DFT results

[r2SCAN] BaCa₂Si₃O₉ (010) (P1̄), terminated by O (out of SiO) over BaO, Si (out of SiO) and O, from the bulk band edges: EA = 1.20 eV
[HSE06] In₃AsP₂ (010) (Cc), terminated by In₂AsP over In₂P₂, from the bulk band edges: EA = 4.38 eV
[HSE06] Mg₃WO₆ (112̄0) (R3̄), terminated by O over Mg, from the bulk band edges: EA = 3.15 eV
[r2SCAN] RhSbS (P213), (210) surface, ending in 2 Sb over 2 Rh, from the bulk band edges: EA = 4.12 eV
[HSE06] ZnPdPt₂O₆ (010) (Cmmm), terminated by half a plane of ZnPd over 2 O, from the bulk band edges: EA = 1.90 eV
[r2SCAN+rVV10] Cd₂GeSiAs₄ (001) (I4̄), terminated by half a plane of CdGe over 2 As, from the bulk band edges: EA = 4.21 eV
[HSE06] Ca₃AsBr₃ (110) (Pm3̄m), terminated by half a plane of Ca₂Br₂ over CaAsBr, from the bulk band edges: EA = 1.27 eV
[r2SCAN+rVV10] Rb₃Nb₂Br₉ (0001) (P6₃/mmc), terminated by Rb over 3 Br, from the bulk band edges: EA = 3.80 eV
[r2SCAN] Ti₂Mn₂CoIrSi₂ (100) (P4̄m2), terminated by TiMnIrSi over TiMnCoSi, from the bulk band edges: EA = 4.20 eV
[HSE06] piemontite (Ca₂MnAl₂Si₃O₁₂(OH)), (101̄) surface, terminated by half a plane of Al over O, from the bulk band edges: EA = 3.62 eV
[r2SCAN] LaAuOSe (001) (Cmme), terminated by half a plane of Au over Se, from the bulk band edges: EA = 4.49 eV
[HSE06] AgCuIn₂Te₄ (101) (I4̄), terminated by Ag over Te, from the bulk band edges: EA = 4.31 eV
[r2SCAN] Cu₂ZnSiTe₃S (010) (Cm), terminated by Te over Cu, from the bulk band edges: EA = 4.43 eV
[r2SCAN] half-Heusler yttrium palladium bismuthide (100), terminated by YBi over Pd, from the bulk band edges: EA = 3.13 eV
[HSE06] Ga₂Al₄O₉ (0001) (P3̄c1), terminated by Al over 3 O and Al, from the bulk band edges: EA = 0.90 eV
[HSE06] FeIn(AsO₄)₂ (110) (I4̄m2), terminated by 2 O over FeAs, from the bulk band edges: EA = 5.83 eV
[r2SCAN+U] SrCoGe₂O₆ (010) (C2/c), terminated by 2 O over Sr, from the bulk band edges: EA = 3.57 eV
[HSE06] Al₂V₄O₉ (001) (C2/c), terminated by V over 3 O, from the bulk band edges: EA = 2.32 eV
[r2SCAN] ZnBeS₂ (110) (Pna2₁), terminated by BeS over BeS, from the bulk band edges: EA = 2.55 eV
[HSE06] MgCdTe2 (P-4m2), (001) surface, ending in half a plane of Cd over Te, from the bulk band edges: EA = 3.57 eV
[r2SCAN] MgP2O6 (C2/c), (110) surface, ending in O over MgO, from the bulk band edges: EA = 1.16 eV
[HSE06] half-Heusler YNiBi (100), terminated by half a plane of Ni over YBi, from the bulk band edges: EA = 3.30 eV
[r2SCAN] YAgSe2 (P212121), (001) surface, ending in Se over YAg, Se and Se, from the bulk band edges: EA = 4.43 eV
[r2SCAN] Ti₂Pt₂AlSb (001) (I4̄2d), terminated by half a plane of Pt over Ti₂AlSb, from the bulk band edges: EA = 3.83 eV